Computed values

At the DFT-PBEsol level, FeAu3 [I4/mmm] shows a formation energy of 0.14 eV/atom. According to LAK, CaSc2Ru [No. 123] has a formation energy of -0.33 eV/atom. At the DFT-PBEsol level, CsLiAgCl2I [P21] shows a formation energy of -1.36 eV/atom. According to TM, CuIn3N2S2 [No. 115] has a formation energy of -0.20 eV/atom. At the rVV10 level, LaGeAl [No. 194] shows a formation energy of -0.65 eV/atom. According to hybrid DFT (HSE06), TiC [P-6m2] has a formation energy of -0.25 eV/atom. Experiment gives TiC (Fm-3m) a formation enthalpy of -183.4 kJ/mol (298 K). According to DFT (r2SCAN), HfNiCu [No. 107] has a formation energy of -0.33 eV/atom. According to DFT-PBEsol, AgInSnSe4 [No. 82] has a formation energy of -0.35 eV/atom.